Computed values

Crystal; System; Method; Remark; EA [eV]
manganese(II) iodide (MnI2); free-standing 2D crystal; DFT (r2SCAN); not the ground state; 3.77
ordered Ge0.5Sn0.5Se2; free-standing 2D crystal; DFT (LDA); -; 5.70
molybdenum diselenide (MoSe2); free-standing 2D crystal; revPBE; -; 3.99
V2O5; sheet, +1.5% uniaxial strain along a shortest lattice vector; DFT-PBE; -; 6.72
Bi2SbAsSe3Te3; free-standing 2D crystal; HSEsol; doubtful; 4.74
YInTe2Cl2; free-standing 2D crystal, +1.2% biaxial strain in its plane; DFT-PBEsol; doubtful; 4.02
SnBi2Te4; free-standing 2D crystal; DFT (LDA); -; 4.56
BiSbS3; free-standing 2D crystal; HSEsol; -; 5.16
MnBi2Te4; free-standing 2D crystal, +1% biaxial strain in its plane; DFT-PBE; -; 4.19
Sb2Se2Te; free-standing 2D crystal; revPBE; doubtful; 4.00
InGaSe2; sheet; DFT-PBE; doubtful; 4.42
BiSbTe3; free-standing 2D crystal; DFT (LDA); -; 4.53
As2S3; sheet; PBE+D4; -; 3.79
In5GaSe6; free-standing 2D crystal; r²SCAN+rVV10; doubtful; 4.15
In6TeSSe4; free-standing 2D crystal, +3.2% uniaxial strain in its plane, at right angles to a shortest lattice vector; DFT-PBE; doubtful; 4.55
Al2SeS; sheet, +1.5% biaxial strain in its plane; revPBE; -; 3.67
WSSe; free-standing 2D crystal; revPBE; doubtful; 3.32
SbGaSe2Te; free-standing 2D crystal, -0.5% biaxial strain in its plane; PW91; doubtful; 4.42
Sn3S2Se4; sheet; DFT-PBEsol; doubtful; 5.31
PtZrTiS6; free-standing 2D crystal, +3% biaxial strain in its plane; DFT-PBE; -; 5.33
Hf2SnS5Se; sheet; hybrid DFT (HSE06); -; 5.27
Cu2WS4; sheet, +2% biaxial strain in its plane; DFT-PBEsol; -; 4.18
magnesium iodide (MgI2); free-standing 2D crystal; DFT-PBEsol; -; 2.76
Sb6SSe2Te6; free-standing 2D crystal; DFT-PBE; doubtful; 4.17